Calculated properties

At the PBEsol level, Sc<sub>8</sub>Ge<sub>4</sub>TeSe<sub>3</sub> (R-3m, no. 166) (at the lattice parameters of Sc<sub>8</sub>Si<sub>4</sub>TeSe<sub>3</sub>) (remark: doubtful: differences from other cells or methods may come from unequal k-meshes, smearings or other settings) shows a G<sub>VRH</sub> of 44.92 GPa, a polycrystalline Young's modulus (Hill) of 114.5 GPa, a C11 of 136.1 GPa, a C12 of 53.67 GPa, a C13 of 61.64 GPa and a C33 of 133.6 GPa.

At the HSE06 level, In<sub>8</sub>As<sub>7</sub>Sb (P-4m2, no. 115) shows a formation energy from the elements of -0.34 eV per atom.

At the r2SCAN level, PbCaTe<sub>2</sub> (P4/mmm, no. 123) shows a directional harmonic mean hole mass ⟨1/m<sub>h</sub>*⟩⁻¹ of 0.143 m_0 and a median optical transition energy of 2.672 eV.

At the r2SCAN level, Ca2Au3Ga (R-3m) shows a D(E) averaged from about 0.2 eV below to about 0.2 eV above E<sub>F</sub> of 0.466 states/eV per atom.